| crystal | space group | case | theory | result |
|---|---|---|---|---|
| (100) tetragonal ordered Sr0.5Ca0.5Te2 surface | P4/nbm | 10.3 Å thin film | r2SCAN | ionisation energy 5.1 eV |
| triclinic Ga2Al2AsSb3 | P1 | - | PBEsol | theoretical largest energy gap near the Fermi level 0.324 eV; theoretical HOMO-LUMO gap 0.324 eV |
| (101) tetragonal Hf4ZnGa surface | P4/mcc | 8.1 Å thin film | HSE06 | electronic density of states near the Fermi level (within about 0.2 eV) 0.756 states/eV per atom |
| hexagonal NbAu2 | P6/mmm | niobium-site hafnium (HfNb), 1 out of 9 | r²SCAN-L | electronic density of states near the Fermi level (within about 0.4 eV) 0.371 states/eV per atom |
| tetragonal V3Te2 | I4/mmm | tellurium-site phosphorus (P_{Te}), 1 out of 10 | r²SCAN+D3(BJ) | lattice parameter along the a axis 3.243 Å; unit-cell edge length c 17.69 Å; average distance from the dopant site to its 5 nearest neighbors 2.435 Å; ΔV_atom/V_atom -1.713 % |
| orthorhombic TiNiCuAl | Imm2 | - | MACE-MPA-0 (machine-learned potential) | bulk modulus 150 GPa |
| (11-20) B8 AlP surface | - | 10.7 Å thin film | PBEsol | work function Φ 5.5 eV |
| Hf3Zn2 | P4/mmm | (101) surface, 6.3 Å film | HISS | work function Φ 4.1 eV |